First-principles data

## a P vacancy near the interface of Al2O3 on In-terminated InP(001), 8.0 Å into the InP from interface 1, the upper cation-terminated (001) face of InP against Al2O3, at a site bonded to 4 In
DFT-HSE06 results
remark: one site in one model; a metastable level; this method missed its lab check; includes rebonding
vertical charge transition level above the InP VBM (charge 0 → -1): 1.57 eV
energy gained by relaxing the defect in charge state -1 from the geometry of charge state 0: 0.59 eV
vertical charge transition level above the InP VBM (charge -1 → 0): 0.52 eV
energy gained by relaxing the defect in charge state 0 from the geometry of charge state -1: 0.47 eV
total mass-weighted displacement, 0/-1: 13.1 amu^½ Å